Simulation summary

aluminum–lead neutral-atom pair in isolation, lowest state found, classical two-body scattering using the repulsive portion of V(R), COM collision energy
functional: scalar-relativistic PBE0
remark: not checked against measurements
transport cross section at 100 eV: 4.19 Å²
transport cross section at 300 eV: 2.57 Å²
transport cross section at 1000 eV: 1.34 Å²
transport cross section at 3000 eV: 0.667 Å²

clean Cu(111) single-crystal surface, ordered monolayer of the carboxylic acid C12H24O2 (R-COOH → RCOO* + ½ H2, R = undecyl), coverage 4.55 molecules nm⁻², 1 per surface cell
functional: r2SCAN+rVV10 on rev-vdW-DF2 geometries
remark: this kind of calculation missed its lab check; such changes were mostly too negative
ΔΦ: -1.12 eV

diffusion of subsurface C toward the Ni/Si-terminated NiSi(111) surface, axes b < a < c, 1.3 C atoms/nm², from its most stable site up to 2.15 Å deep to that on the surface
functional: BEEF-vdW on rescaled rev-vdW-DF2 geometries
remark: not checked against measurements; a host atom moved far off its site; the saddle leads to a state with a displaced host atom
overall energy barrier without zero-point correction: 0.71 eV

polar orthorhombic (Pca21) HfO2 with Gd on 12.5% of the cation sites and Ta on 12.5% of the cation sites, stress-free, one quasi-random Hf24Gd4Ta4O64 cell, uniform polarization reversal through the tetragonal structure
functional: LDA
remark: not checked against measurements
ferroelectric switching energy barrier: 49.9 meV per formula unit
energy of the switched state relative to the initial state, with the dopant sites unchanged: -3.3 meV per formula unit
½ΔP on switching, c-axis component: 55.8 μC cm⁻²

Mo(110)-(2×1)-O (θ = 1/2, 3-fold hollow sites), Si atom (in C3H9Si; bonded to 3 C, and to O of the surface) of reacted SiMe3(OMe) (split into C3H9Si (on O) and CH3O (on Mo)), coverage 0.89 × 10¹⁴ cm⁻²
functional: r2SCAN ΔSCF on r2SCAN+rVV10 geometries
remark: not checked against measurements; other products may be lower
core-level Si 2p3/2 binding-energy shift (relative to Si bonded to O and 3 C in gaseous SiMe3(OMe), after adding the adsorbate-free surface's work function): -0.13 eV
initial-state part of the Si 2p3/2 shift (relative to Si bonded to O and 3 C in gaseous SiMe3(OMe), after adding the adsorbate-free surface's work function): 1.70 eV
final-state (screening) part of the Si 2p3/2 shift (relative to Si bonded to O and 3 C in gaseous SiMe3(OMe), after adding the adsorbate-free surface's work function): -1.83 eV

P21/c monoclinic phase of HfO2 with Lu dopants on 3.12% of cation sites and Nb co-dopants on 3.12%, fully relaxed Hf30LuNbO64 supercell, one special quasi-random structure
functional: LDA
remark: not checked against measurements
average high-frequency dielectric constant ε_∞: 5.04

ligand-exchange pathway from ScBr3 + SiH2Cl2 to ScBr2Cl + SiH2BrCl in the gas phase
functional: transition-state theory with Eckart tunneling on ωB97M-V//ωB97X-D3(BJ)
remark: not checked against measurements
log₁₀ of the second-order rate constant (cm³ molecule⁻¹ s⁻¹) in the infinite-pressure limit at 100 °C: -16.8
log₁₀ of the second-order rate constant (cm³ molecule⁻¹ s⁻¹) in the infinite-pressure limit at 200 °C: -16.4
log₁₀ of the second-order rate constant (cm³ molecule⁻¹ s⁻¹) in the infinite-pressure limit at 300 °C: -16.0
log₁₀ of the second-order rate constant (cm³ molecule⁻¹ s⁻¹) in the infinite-pressure limit at 400 °C: -15.8

alpha-quartz SiO2 (P3221), Hf on Si's site next to a vacancy of O, charge +1, spin 1/2, about C1 symmetry, nucleus: Si with 3 O at 1.58 to 1.59 Å, with the most spin
functional: DD-PBE0 on HSE06 geometries
remark: this charge is never the stable one
atomic spin population (Voronoi partitioning): 0.448 electrons

non-crystalline In–Ga–Zn oxide with [In]:[Ga]:[Zn] = 3:1:1, O atom (bonded to 2 In, 1 Ga and 1 Zn; 2.62 Å from the defect) at interstitial H (charge -1; as H on metal; nearest metals Zn at 1.7 Å, In at 1.9 Å, Zn at 2.3 Å, In at 2.7 Å and In at 3.3 Å)
functional: r²SCAN
remark: such values missed their lab check; a learned potential made the glass; usually not the lowest form at this charge; includes a lasting rearrangement of the glass
electric quadrupole coupling constant C_Q of the O-17 nucleus: -3.26 MHz
asymmetry η_Q of the quadrupole coupling tensor: 0.85

InGaZnO4 (amorphous), In atom (neighbours O at 2.05, 2.10, 2.13, 2.15 and 2.25 Å; nearest metal Ga at 3.04 Å; 4.07 Å from the defect) at an O vacancy (charge +1; the missing O was bonded to 1 In, 1 Ga and 1 Zn; nearest metals In at 1.9 Å, Zn at 2.1 Å, Ga at 2.3 Å, In at 3.0 Å and In at 3.4 Å)
functional: LAK on r2SCAN geometries
remark: not checked against measurements; a learned potential made the glass; it may ionize in a larger cell; the isotropic part lacks core polarization; this form is never the stable one in HSE06
Fermi contact term for ¹¹⁵In: 74.3 MHz
¹¹⁵In A-tensor principal value (smallest by absolute value): 73.1 MHz
principal ¹¹⁵In hyperfine coupling constant of intermediate magnitude: 73.3 MHz
strongest principal hyperfine coupling to the indium-115 nucleus: 76.6 MHz

gas-phase reaction Ni(acac)2 + H2 → NiH(acac) + Hacac, acac: acetylacetonato
functional: ωB97M-V//PBE0-D3(BJ)
remark: not checked against measurements; the saddle lies below the separated products; spin-contaminated; a ground state's spin is unsure; the products need a change of spin; oxidative addition wasn't searched
single-step enthalpy barrier at 298 K from separated reactants: 131.1 kJ/mol
single-step Gibbs energy of the transition state relative to separated reactants at 298 K and 1 bar: 160 kJ/mol
single-step Gibbs energy of the transition state relative to separated reactants at 500 K and 1 bar: 181 kJ/mol
single-step Gibbs energy of the transition state relative to separated reactants at 700 K and 1 bar: 203 kJ/mol

clean (110) facet of W, reaction HfI4 → HfI3* + I* at a full inhibitor layer of acetic acid (bound by AcOH → C2H3O2* + ½ H2; 7.4 per nm²), less one molecule per cell,, 1.48 nm² of surface per supercell
functional: optB88-vdW//r2SCAN+rVV10
remark: not checked against measurements; the inhibitors move aside, over an unknown barrier
TS energy relative to separated reactants: 1.00 eV
energy barrier with respect to the adsorbed state: 1.66 eV
TS energy on the inhibited surface relative to that on the uninhibited surface, each at its best site: 5.47 eV
ΔE_r for forming the adsorbed products from the non-interacting reactants: 0.92 eV

single Nb atom on freestanding pristine monolayer 1T-TiS2
functional: r2SCAN+rVV10
remark: not checked against measurements; a trap on the path costs more to leave
through-plane migration barrier across the sheet from the landing site: 1.20 eV

B-Nb2O5 (C2/c), In on Nb's site
functional: HSE
remark: the host's gap is unsure
(0/-) thermodynamic transition level above the valence band edge: 0.87 eV
(0/-) thermodynamic transition level below the conduction band edge: 3.30 eV
(-/2-) thermodynamic transition level above the valence band edge: 1.24 eV
(-/2-) thermodynamic transition level below the conduction band edge: 2.93 eV

bare W(110) versus amorphous Si3N4 with 4.3 NH2 and 4.3 NH per nm², initial uptake of HfI4 after the inhibitor bis(dimethylamino)dimethylsilane (100 Pa; a full layer wherever it stays), precursor at 10 Pa
functional: transition-state theory on optB88-vdW//r2SCAN+rVV10 (no better than guessing on published processes)
remark: r2SCAN+rVV10 missed its lab check on sticking probabilities; first steps on ideal surfaces, not a film's selectivity; one patch of a glass that a learned potential made; the limits are for a further step that takes 1 s or no time; the slab has a lower form; this approach missed its lab check on selectivity; uptake on Si3N4 may be too high; uptake on W(110) is rough
lower bound on log10 of the ratio of uptake rates, W(110) to Si3N4, at 150 °C: -15.8
lower bound on log10 of the ratio of uptake rates, W(110) to Si3N4, at 250 °C: -13.7
lower bound on log10 of the ratio of uptake rates, W(110) to Si3N4, at 350 °C: -12.2
upper limit of log10 of the uptake rate on W(110) over that on Si3N4 at 150 °C: -7.8
upper limit of log10 of the uptake rate on W(110) over that on Si3N4 at 250 °C: -7.3
upper limit of log10 of the uptake rate on W(110) over that on Si3N4 at 350 °C: -6.9

gas-phase dissociative ionization e⁻ + SiH(NEt2) → SiH⁺ + NEt2 + 2 e⁻
functional: PBE0-D3(BJ)//ωB97X-D3(BJ)
remark: not checked against measurements
0 K thermochemical threshold energy: 11.97 eV

electron-induced loss of a singly charged bromine cation from gas-phase SiHFBr leaving neutral SiHF and 2 free electrons
functional: ωB97M-V//ωB97X-D3(BJ)
remark: not checked against measurements
0 K thermochemical threshold energy: 14.19 eV

amorphous HfO2 with 6.7 OH per nm², reaction Hf(NMe2)4 → HfC8H24N4(H)* (in which the surface's O-H bond parts, with what it took from the surface in brackets; Hf(NMe2)4 = tetrakis(dimethylamido)hafnium) at a full inhibitor layer of butylphosphonic acid (bound by BuPO3H2 + OH* → PC4H10O3* + H2O; 3.3 per nm²), less one molecule per cell,, 1.19 nm² cell, gas at 10 Pa
functional: transition-state theory on optB88-vdW//r2SCAN+rVV10
remark: not checked against measurements; from a constrained structure, not a true saddle; one patch of a glass that a learned potential made; with estimated vibrations
log10(k/s⁻¹) from the adsorbed state at 250 °C: 8.0

reaction Al(CH3CH(CH2)CH3)(CH3CH(CH3)O)* → Al(CH3CH(CH3)O)* + CH3CH(CH2)CH3* on Al-terminated Al3Ti(110)
functional: harmonic transition-state theory on rev-vdW-DF2
remark: this method missed its lab check on barriers
log₁₀ of the forward rate constant k_f (s⁻¹) at 200 °C: 2.7
log₁₀ of the forward rate constant k_f (s⁻¹) at 300 °C: 4.5
log₁₀ of the forward rate constant k_f (s⁻¹) at 400 °C: 5.7
lg(k_rev/s⁻¹) at 300 °C, site-normalised, unit coverages: 11.7

Mg-doped GaN (P63mc, 2.08% of Ga sites substituted, 9.2×10²⁰ cm⁻³), neutral dopants in a periodic supercell, undoped r2SCAN lattice parameters, without SOC
functional: TASK on r2SCAN geometries
remark: not checked against measurements
E_VBM − E_F: 0.123 eV
conduction band edge energy measured from the Fermi level: 3.140 eV

wurtzite aluminum nitride, cadmium dopant on an aluminum site, total magnetic moment 2 μB for q = +1 and 1 μB for q = 0
functional: HSE
(+/0) thermodynamic transition level above the valence band edge: 0.36 eV
(+/0) thermodynamic transition level below the conduction band edge: 5.23 eV

BPSG with an atomic ratio B:P:Si = 3:2:14 (modeled as Si28B6P4O75), reaction P-O + NH3 → P-NH2 + H-O of one molecule with one P-O bond, at one 1.56 Å bond picked for a low transition state, with the attacked P bonded to 4 O, and the leaving O to 1 B and 1 P at an angle of 110° to the bond, at the transition state
functional: r2SCAN+rVV10
remark: the glass is a bond-switching model; other bonds change too; the highest of 2 saddles
magnitude of the imaginary frequency with all other glass atoms fixed: 1282 1/cm
distance between the attacked P and the leaving O: 1.57 Å
internuclear distance r between the attacked phosphorus and the nitrogen of the attacking molecule: 1.87 Å
distance between the N of the molecule and the transferred H: 1.31 Å
distance of the transferred hydrogen atom from the leaving oxygen atom: 1.21 Å

tantalum (Im-3m), free-standing (110) nanofilm (thickness 3.04 nm), thickness of 13 atomic planes
functional: RPBE on rescaled r2SCAN geometries
remark: not checked against measurements
E − E_bulk per atom at 0 K: 0.168 eV atom⁻¹
excess energy normalized by the nominal surface area at 0 K: 2.22 J/m²

gas-phase dissociative electron attachment e⁻ + GaCl2(NMe3) → GaCl(NMe3) + Cl⁻
functional: B2GP-PLYP-D3(BJ)//ωB97X-D3(BJ)
remark: not checked against measurements
0 K thermochemical threshold energy: -0.84 eV